With MACE-MPA-0 (machine-learned potential), we obtain for rhombohedral IrMo (R-3m) a formation energy of -0.1 eV per atom.
Calculations on Ge2Ga2Te5 (P-3m1) with DFT (LDA) (remark: doubtful: it includes the strain energy of another functional's geometry) yield a formation energy of -0.1 eV per atom.
Calculations on monoclinic ScYBN$_{3}$ (C2/m) with MS2 (remark: doubtful: it includes the strain energy of another functional's geometry) yield a formation energy of -1.3 eV per atom.
Calculations on CeAg2P2 (P4/nmm) with SCAN (remark: doubtful: it includes the strain energy of another functional's geometry) yield a formation energy of -0.4 eV per atom.